At the r2SCAN+rVV10 level, orthorhombic Mo3VS8 in Pmm2 shows a bulk modulus K of 58 GPa.